r²SCAN predicts that Zr2BBi (P63/mmc) has a reflectance (λ = 450 nm) of 46 %, a reflectance (λ = 550 nm) of 55 %, a reflectance (λ = 633 nm) of 57 % and a reflectance (λ = 650 nm) of 57 %.

r²SCAN predicts that MgCoZn2 (I4/mmm) has a reflectance (λ = 450 nm) of 60 %, a reflectance (λ = 550 nm) of 57 %, a reflectance (λ = 633 nm) of 55 % and a reflectance (λ = 650 nm) of 54 %.

r²SCAN predicts that Sc4Ru2PdGa (R-3m) has a reflectance (λ = 450 nm) of 41 %, a reflectance (λ = 550 nm) of 46 %, a reflectance (λ = 633 nm) of 42 % and a reflectance (λ = 650 nm) of 42 %.

r2SCAN+rVV10 predicts that PuBi (Fm-3m) has a reflectance (λ = 450 nm) of 34 %, a reflectance (λ = 550 nm) of 34 %, a reflectance (λ = 633 nm) of 41 % and a reflectance (λ = 650 nm) of 42 %.

r²SCAN gives CaHf4Pd5 (P4/mmm) a reflectance (λ = 450 nm) of 33 %, a reflectance (λ = 550 nm) of 49 %, a reflectance (λ = 633 nm) of 60 % and a reflectance (λ = 650 nm) of 62 %.

r2SCAN+rVV10 predicts that SrAgTe2 (I4/mmm) has a reflectance (λ = 450 nm) of 28 %, a reflectance (λ = 550 nm) of 18 %, a reflectance (λ = 633 nm) of 18 % and a reflectance (λ = 650 nm) of 24 %.

r²SCAN gives CoPd2Pt (P4mm) a reflectance (λ = 450 nm) of 66 %, a reflectance (λ = 550 nm) of 70 %, a reflectance (λ = 633 nm) of 72 % and a reflectance (λ = 650 nm) of 73 %.

r²SCAN gives Ho5Ir3 (P6_3/mcm) a reflectance (λ = 450 nm) of 52 %, a reflectance (λ = 550 nm) of 52 %, a reflectance (λ = 633 nm) of 59 % and a reflectance (λ = 650 nm) of 59 %.

r²SCAN predicts that CsCl-type MnNi has a reflectance (λ = 450 nm) of 36 %, a reflectance (λ = 550 nm) of 48 %, a reflectance (λ = 633 nm) of 52 % and a reflectance (λ = 650 nm) of 53 %.

r²SCAN gives ZrZn2Si (P4/mmm) a reflectance (λ = 450 nm) of 57 %, a reflectance (λ = 550 nm) of 51 %, a reflectance (λ = 633 nm) of 51 % and a reflectance (λ = 650 nm) of 50 %.

r²SCAN predicts that Sc2MgPt4Al (P4/mmm) has a reflectance (λ = 450 nm) of 37 %, a reflectance (λ = 550 nm) of 62 %, a reflectance (λ = 633 nm) of 71 % and a reflectance (λ = 650 nm) of 73 %.

r²SCAN gives Hf2Pd (Fd-3m) a reflectance (λ = 450 nm) of 50 %, a reflectance (λ = 550 nm) of 49 %, a reflectance (λ = 633 nm) of 47 % and a reflectance (λ = 650 nm) of 46 %.

r²SCAN predicts that Pt6Cu2Al (P42/mnm) has a reflectance (λ = 450 nm) of 61 %, a reflectance (λ = 550 nm) of 66 %, a reflectance (λ = 633 nm) of 69 % and a reflectance (λ = 650 nm) of 70 %.

r²SCAN gives Cr3Co5 (Cmmm) a reflectance (λ = 450 nm) of 63 %, a reflectance (λ = 550 nm) of 60 %, a reflectance (λ = 633 nm) of 61 % and a reflectance (λ = 650 nm) of 61 %.

r²SCAN predicts that Y4PdPS2 (P2/m) has a reflectance (λ = 450 nm) of 34 %, a reflectance (λ = 550 nm) of 35 %, a reflectance (λ = 633 nm) of 28 % and a reflectance (λ = 650 nm) of 26 %.

r²SCAN gives CaAu2Ge2 (I4/mmm) a reflectance (λ = 450 nm) of 54 %, a reflectance (λ = 550 nm) of 45 %, a reflectance (λ = 633 nm) of 40 % and a reflectance (λ = 650 nm) of 40 %.

r²SCAN gives NiPdAs (P-62m) a reflectance (λ = 450 nm) of 50 %, a reflectance (λ = 550 nm) of 51 %, a reflectance (λ = 633 nm) of 53 % and a reflectance (λ = 650 nm) of 53 %.

r²SCAN predicts that CaRh2In5 (Immm) has a reflectance (λ = 450 nm) of 47 %, a reflectance (λ = 550 nm) of 61 %, a reflectance (λ = 633 nm) of 63 % and a reflectance (λ = 650 nm) of 63 %.

r²SCAN predicts that Mg2RuZn3 (R-3m) has a reflectance (λ = 450 nm) of 54 %, a reflectance (λ = 550 nm) of 48 %, a reflectance (λ = 633 nm) of 47 % and a reflectance (λ = 650 nm) of 47 %.

r²SCAN gives BaNbRuAs2 (I-4m2) a reflectance (λ = 450 nm) of 42 %, a reflectance (λ = 550 nm) of 38 %, a reflectance (λ = 633 nm) of 43 % and a reflectance (λ = 650 nm) of 44 %.

r²SCAN gives La6SnBi (P4/mmm) a reflectance (λ = 450 nm) of 45 %, a reflectance (λ = 550 nm) of 55 %, a reflectance (λ = 633 nm) of 64 % and a reflectance (λ = 650 nm) of 63 %.

r2SCAN+rVV10 gives BiSc3Te2 (I4/mmm) a reflectance (λ = 450 nm) of 33 %, a reflectance (λ = 550 nm) of 30 %, a reflectance (λ = 633 nm) of 31 % and a reflectance (λ = 650 nm) of 31 %.

r²SCAN predicts that Ca3Ag4 (R-3) has a reflectance (λ = 450 nm) of 68 %, a reflectance (λ = 550 nm) of 74 %, a reflectance (λ = 633 nm) of 75 % and a reflectance (λ = 650 nm) of 75 %.

r²SCAN gives BaAg3Cd2 (P6/mmm) a reflectance (λ = 450 nm) of 61 %, a reflectance (λ = 550 nm) of 64 %, a reflectance (λ = 633 nm) of 75 % and a reflectance (λ = 650 nm) of 76 %.